DFT-r2SCAN run on LuY2H4 (R-3m) finished: formation energy = -0.63 eV per atom
DFT-r2SCAN run on Nd₂Fe₁₄Co₃C₃ (#166) finished: formation energy = -0.04 eV per atom
DFT-HSE06 run on Sr₂CaMgSn₂ (#26) finished: formation energy = -0.68 eV per atom
DFT-r2SCAN run on B₃O₄F (#62) finished: formation energy = -2.62 eV per atom
DFT-PBE run on Sc3Fe2Si3 (Cmcm) finished: formation energy = -0.75 eV per atom
r²SCAN+U run on V₃Re₂F₁₅ (#5) finished: formation energy = -2.70 eV per atom
DFT-r2SCAN run on Tc₂OsC (#156) finished: formation energy = -0.06 eV per atom
r²SCAN+rVV10 run on NbVOBr₅ (#1) finished: formation energy = -1.40 eV per atom
DFT-r2SCAN run on Sc₂Ir₅SiB₂ (#127) finished: formation energy = -0.93 eV per atom
r²SCAN+rVV10 run on SnGeS₃ (#14) finished: formation energy = -0.45 eV per atom
DFT-r2SCAN run on potassium hexafluoroantimonate(V) (#225) finished: formation energy = -2.76 eV per atom
DFT-r2SCAN run on ScZrFe4 (F-43m) finished: formation energy = -0.21 eV per atom
DFT-r2SCAN run on AcPaO4 (Fd-3m) finished: formation energy = -3.92 eV per atom
r²SCAN+rVV10 run on Rb2Mn3S4 (P1) finished: formation energy = -1.29 eV per atom
r²SCAN+rVV10 run on Tl₂MgTe₂ (#164) finished: formation energy = -0.56 eV per atom
DFT-r2SCAN run on TlPdF₆ (#84) finished: formation energy = -1.67 eV per atom
DFT-r2SCAN run on FeNiSi₂ (#146) finished: formation energy = -0.39 eV per atom
r²SCAN+rVV10 run on SrVI6 (R3) finished: formation energy = -0.97 eV per atom
DFT-r2SCAN run on CsTlIn₂Te₄ (#97) finished: formation energy = -0.70 eV per atom
DFT-PBE run on La2ZnRhO6 (P21/c) finished: formation energy = -2.23 eV per atom
DFT-r2SCAN run on RbNiSnO₄ (#12) finished: formation energy = -1.55 eV per atom
DFT-r2SCAN run on TaSiO4 (I41/amd) finished: formation energy = -2.80 eV per atom
DFT-r2SCAN run on Mn₂OsO₆ (#5) finished: formation energy = -1.64 eV per atom
DFT-r2SCAN run on rubidium ferrite (#33) finished: formation energy = -1.78 eV per atom
DFT-r2SCAN run on Eu₂PdSi₃ (#191) finished: formation energy = -0.81 eV per atom
DFT-r2SCAN run on Ag₂Ta₄O₁₁ (#5) finished: formation energy = -2.57 eV per atom
DFT-r2SCAN run on Sr₂NiMnO₆ (#164) finished: formation energy = -2.26 eV per atom
DFT-r2SCAN run on Y₂IrSi₃ (#191) finished: formation energy = -1.00 eV per atom
DFT-r2SCAN run on Cs₂BeHfO₄ (#82) finished: formation energy = -2.67 eV per atom
DFT-r2SCAN run on Li₂MgGe (#166) finished: formation energy = -0.33 eV per atom
r²SCANh run on Li₈Be₃Ge₄O₁₅ (#36) finished: formation energy = -2.29 eV per atom
r²SCAN+rVV10 run on Mn₃Ni₂Be₄Tl (#139) finished: formation energy = -0.12 eV per atom